Calculated properties

## Ba3SrCa2Mo2O12 [P-4m2]
r2SCAN results
mean Bader basin volume (Ba): 23.0 Å³
mean Bader basin volume (Sr): 18.1 Å³
mean Bader basin volume (Ca): 10.6 Å³
mean Bader basin volume (Mo): 8.2 Å³
mean Bader basin volume (O): 13.9 Å³

## YbGa4Ge2 [I4cm]
r2SCAN results
mean Bader basin volume (Yb): 16.9 Å³
mean Bader basin volume (Ga): 19.6 Å³
mean Bader basin volume (Ge): 21.4 Å³

## magnesium ultraphosphate [Cmce]
r2SCAN results
mean Bader basin volume (Mg): 4.7 Å³
mean Bader basin volume (P): 2.9 Å³
mean Bader basin volume (O): 16.9 Å³

## HfZrAg2Ge4 [P4mm]
r2SCAN results
mean Bader basin volume (Hf): 14.6 Å³
mean Bader basin volume (Zr): 14.7 Å³
mean Bader basin volume (Ag): 17.2 Å³
mean Bader basin volume (Ge): 19.9 Å³

## BaAsS2 [P21/c]
r2SCAN+rVV10 results
mean Bader basin volume (Ba): 27.1 Å³
mean Bader basin volume (As): 21.8 Å³
mean Bader basin volume (S): 30.8 Å³

## CoPt2Zn [Cmmm]
r2SCAN results
mean Bader basin volume (Co): 10.2 Å³
mean Bader basin volume (Pt): 17.6 Å³
mean Bader basin volume (Zn): 9.8 Å³

## Sc2Ni6Ga [C2/m]
r2SCAN results
mean Bader basin volume (Sc): 10.7 Å³
mean Bader basin volume (Ni): 13.9 Å³
mean Bader basin volume (Ga): 14.0 Å³

## TiNbPd14 [P4/mmm]
r2SCAN results
mean Bader basin volume (Ti): 9.4 Å³
mean Bader basin volume (Nb): 12.3 Å³
mean Bader basin volume (Pd): 15.6 Å³

## C2H6AlF4N5 [Fdd2]
r2SCAN+rVV10 results
mean Bader basin volume (Al): 3.0 Å³
mean Bader basin volume (C): 4.7 Å³
mean Bader basin volume (N): 15.4 Å³
mean Bader basin volume (H): 2.6 Å³
mean Bader basin volume (F): 14.7 Å³

## C17H16ClNO2 [P-1]
r2SCAN+rVV10 results
mean Bader basin volume (C): 9.9 Å³
mean Bader basin volume (H): 6.5 Å³
mean Bader basin volume (O): 16.6 Å³
mean Bader basin volume (N): 15.0 Å³
mean Bader basin volume (Cl): 30.2 Å³

## WMo2Te4S2 [P3m1]
r2SCAN+rVV10 results
mean Bader basin volume (W): 14.1 Å³
mean Bader basin volume (Mo): 15.5 Å³
mean Bader basin volume (Te): 29.4 Å³
mean Bader basin volume (S): 24.6 Å³

## Mn6RuIr [P4/m]
r2SCAN results
mean Bader basin volume (Mn): 11.8 Å³
mean Bader basin volume (Ru): 18.7 Å³
mean Bader basin volume (Ir): 21.0 Å³